First-principles data

compound & symmetry & case & theory & remark & result \\
\hline
an adlayer of atomic Ta on N-terminated ε-TaN(10-11) & - & 1.12 nm² cell & rev-vdW-DF2 & lies above a mixture of thinner and denser layers in rev-vdW-DF2 & work function of the adsorbate-covered surface at 3.6 per nm² 3.92 eV; mean Bader charge per adsorbate at 3.6 per nm² 0.40 e; work function of the adsorbate-covered surface at 5.4 per nm² 3.79 eV; mean Bader charge per adsorbate at 5.4 per nm² 0.29 e; work function of the adsorbate-covered surface at 7.1 per nm² 4.06 eV; mean Bader charge per adsorbate at 7.1 per nm² 0.38 e \\
Si-terminated Mo$_{3}$Si(110) with an adlayer of SiH & - & slab area 1.35 × 10⁻¹⁴ cm² per cell & rev-vdW-DF2 & at best metastable in rev-vdW-DF2 & work function of the adsorbate-covered surface at 14.8 per nm² 4.48 eV; mean Bader charge per adsorbate at 14.8 per nm² -0.04 e \\
Co & No. 194 & freestanding 0.2 nm (0001) film, 1 ML thick & r2SCAN on rescaled PBEsol geometries & this method missed its lab check on elements' work functions & work function 4.42 eV \\
an adlayer of cod on Cu(111) & - & 1.41 nm² cell, cod: 1,5-cyclooctadiene & rev-vdW-DF2 & - & work function of the adsorbate-covered surface at 0.7 per nm² 4.37 eV; mean Bader charge per adsorbate at 0.7 per nm² 0.02 e; work function of the adsorbate-covered surface at 1.4 per nm² 4.17 eV; mean Bader charge per adsorbate at 1.4 per nm² -0.01 e \\
pseudomorphic Pd overlayer on Rh(111) & - & 3 ML & r2SCAN+rVV10 & the slab's magnetism may be an artefact & work function 5.38 eV; minimum interatomic distance between the first monolayer and substrate Rh 2.73 Å; Bader atomic charge averaged over the first layer -0.02 e; absolute value of the Hirshfeld-projected spin moment per atom, top layer 0.17 Bohr magnetons; top-layer d-band center, ε$_{d}$ − E$_{F}$ -1.97 eV \\
one Zn atom on free-standing graphene with a divacancy & - & where it lands, in a periodic sheet of 70 atoms & r2SCAN+rVV10 & - & work function on the adatom side of the sheet 4.53 eV \\
AlCo & No. 221 & freestanding 0.42 nm (100) film, atomic layers: 3, termination: Al on both faces & RPBE on rescaled PBEsol geometries & this method missed its lab check on elements' work functions & work function 3.83 eV \\
pseudomorphic Ru on Cu(110) & - & 2 monolayers & r2SCAN+rVV10 & - & work function 4.92 eV; minimum interatomic distance between the first monolayer and substrate Cu 2.63 Å; Bader atomic charge averaged over the first layer -0.03 e; absolute value of the Hirshfeld-projected spin moment per atom, top layer 0.00 Bohr magnetons; top-layer d-band center, ε$_{d}$ − E$_{F}$ -1.59 eV \\
surface-bound HCOO on the (111) facet of platinum & - & slab area 1.29 × 10⁻¹⁴ cm² per cell & rev-vdW-DF2 & - & work function of the adsorbate-covered surface at 0.8 per nm² 5.59 eV; mean Bader charge per adsorbate at 0.8 per nm² -0.42 e; work function of the adsorbate-covered surface at 2.3 per nm² 5.07 eV; mean Bader charge per adsorbate at 2.3 per nm² -0.43 e; work function of the adsorbate-covered surface at 3.9 per nm² 4.61 eV; mean Bader charge per adsorbate at 3.9 per nm² -0.43 e \\
adlayer of EtCp on Mo(110) & - & slab area 1.12 × 10⁻¹⁴ cm² per cell & rev-vdW-DF2 & - & work function of the adsorbate-covered surface at 0.9 per nm² 4.06 eV; mean Bader charge per adsorbate at 0.9 per nm² -0.98 e; work function of the adsorbate-covered surface at 1.8 per nm² 3.47 eV; mean Bader charge per adsorbate at 1.8 per nm² -1.08 e; work function of the adsorbate-covered surface at 2.7 per nm² 3.43 eV; mean Bader charge per adsorbate at 2.7 per nm² -1.18 e \\
surface-bound CH$_{3}$O on the (211) facet of rhodium & - & slab area 1.07 × 10⁻¹⁴ cm² per cell & rev-vdW-DF2 & the surface itself rearranges; at best metastable in rev-vdW-DF2 & work function of the adsorbate-covered surface at 13.1 per nm² 4.11 eV; mean Bader charge per adsorbate at 13.1 per nm² -0.42 e \\
clean Pd(110) surface after uptake of 7.0 Cl atoms/nm² & - & periodic surface cell, 0.86 nm² in area & RPBE//r2SCAN+rVV10 & its electronic state is in doubt; r2SCAN+rVV10 missed its lab check on level shifts; r2SCAN+rVV10's magnetism here may be an artefact & work function 5.68 eV; change in work function from the unmodified surface 1.12 eV \\
IrAl & Pm-3m & free-standing 0.49 nm diameter [110] nanowire, 6 atoms per repeat, as Al3Ir3 & PBEsol on rescaled r2SCAN geometries & this method missed its lab check on elements' work functions; counted from a Fermi level inside its gap & work function 4.63 eV \\
pseudomorphic Mg on bare ZrN(100) & - & 2 monolayers & r2SCAN+rVV10 & - & work function 3.50 eV; minimum interatomic distance between the first monolayer and substrate N 2.20 Å; absolute value of the Hirshfeld-projected spin moment per atom, top layer 0.00 Bohr magnetons \\
acac overlayer on the mixed Al/Sc termination of Al$_{3}$Sc(111) & - & 2.03 nm² cell, acac: acetylacetonate & rev-vdW-DF2 & the surface itself rearranges; at best metastable in rev-vdW-DF2; may be far too high, as forms that rebuild the surface were set aside & work function of the adsorbate-covered surface at 4.4 per nm² 2.73 eV \\
NiSi$_{2}$(111)-Si surface carrying an atomic O adlayer & - & slab area 1.15 × 10⁻¹⁴ cm² per cell & rev-vdW-DF2 & - & work function of the adsorbate-covered surface at 0.9 per nm² 5.47 eV; mean Bader charge per adsorbate at 0.9 per nm² -1.35 e \\
NbAs & No. 109 & freestanding [100]-oriented nanowire, 0.81 nm in diameter,, Nb$_{5}$As$_{5}$ per period, 10 atoms in total & PBEsol on rescaled r2SCAN geometries & this method missed its lab check on elements' work functions & work function 4.23 eV \\
pseudomorphic Al overlayer on Pd(100) & - & 3 ML & r2SCAN+rVV10 & the slab's magnetism may be an artefact & work function 4.44 eV; minimum interatomic distance between the first monolayer and substrate Pd 2.55 Å; Bader atomic charge averaged over the first layer 1.28 e; absolute value of the Hirshfeld-projected spin moment per atom, top layer 0.00 Bohr magnetons \\
CH$_{3}$O* on Co/Si-terminated CoSi(100) & - & slab area 1.17 × 10⁻¹⁴ cm² per cell & rev-vdW-DF2 & - & work function of the adsorbate-covered surface at 0.9 per nm² 4.46 eV; mean Bader charge per adsorbate at 0.9 per nm² -0.77 e; work function of the adsorbate-covered surface at 2.6 per nm² 4.00 eV; mean Bader charge per adsorbate at 2.6 per nm² -0.78 e; work function of the adsorbate-covered surface at 5.1 per nm² 3.66 eV; mean Bader charge per adsorbate at 5.1 per nm² -0.78 e \\
an adlayer of NO on Si-terminated NbSi2(10-12) & - & 1.53 nm² cell & rev-vdW-DF2 & the surface itself rearranges; at best metastable in rev-vdW-DF2; lies above a mixture of thinner and denser layers in rev-vdW-DF2 & work function of the adsorbate-covered surface at 9.1 per nm² 5.94 eV; mean Bader charge per adsorbate at 9.1 per nm² -1.63 e \\
Ru & No. 194 & freestanding 1.07 nm (0001) film, thickness: 5 atomic layers, adsorbate: H (ordered, top side only), coverage: 7.9 atoms/nm² & PBEsol on rescaled r2SCAN geometries & this method missed its lab check on elements' work functions & work function Φ averaged over both faces 5.11 eV \\
clean Ni(110) surface after uptake of 8.8 H atoms/nm² & - & periodic surface cell, 0.68 nm² in area & rev-vdW-DF2//r2SCAN+rVV10 & its electronic state is in doubt; r2SCAN+rVV10 missed its lab check on level shifts & work function 4.90 eV; change in work function from the unmodified surface 0.12 eV \\
an adlayer of AlF on Al/Ni-terminated NiAl(110) & - & 0.94 nm² cell & rev-vdW-DF2 & - & work function of the adsorbate-covered surface at 10.7 per nm² 5.03 eV; mean Bader charge per adsorbate at 10.7 per nm² 0.55 e \\
adlayer of chd on Ru/Si-terminated CsCl-type RuSi(110) & - & 0.97 nm² cell, chd: 1,3-cyclohexadiene & rev-vdW-DF2 & - & work function of the adsorbate-covered surface at 1.0 per nm² 4.19 eV; mean Bader charge per adsorbate at 1.0 per nm² -0.20 e; work function of the adsorbate-covered surface at 2.1 per nm² 3.69 eV; mean Bader charge per adsorbate at 2.1 per nm² -0.28 e; work function of the adsorbate-covered surface at 3.1 per nm² 3.64 eV; mean Bader charge per adsorbate at 3.1 per nm² -0.62 e \\